a tetragonal Zn3Al(110) slab (P4/mmm) (9.8 Å thick layer) was studied in hybrid DFT (HSE06), where its calculated band gap Eg equals 0.00 eV.

Within HSE12, an orthorhombic BaZnCl4(001) slab (Pbcn) (3.4 Å thick layer) is found to have a calculated band gap Eg of 6.27 eV.

Within hybrid DFT (HSE06), monoclinic Sc3SeS2 (C2/m) is found to have a calculated band gap Eg of 0.00 eV.

Within HISS, a hexagonal SrZnOTe(11-20) slab (P63mc) (6.2 Å thick layer) is found to have a calculated band gap Eg of 3.57 eV.

Within DFT (PBEsol), the (110) surface of Fe3AlSi2 (P4/mmm) (3.9 Å film) is found to have a calculated band gap Eg of 0.00 eV.

Within DFT (r2SCAN), a tetragonal CaNi2In2(100) slab (I4/mmm) (6.5 Å thick layer) is found to have a calculated band gap Eg of 0.00 eV.

Within hybrid DFT (HSE06), the (10-10) surface of Pd4Cu3Ga2 (P-3m1) (14.5 Å film) is found to have a calculated band gap Eg of 0.00 eV.

Within hybrid DFT (HSE06), a thin (110)-oriented layer of Ta5Nb4Pt (t_film ≈ 9 Å, surface ∥ parent {110}_cubic, outermost Nb → Zr) is found to have a calculated band gap Eg of 0.00 eV.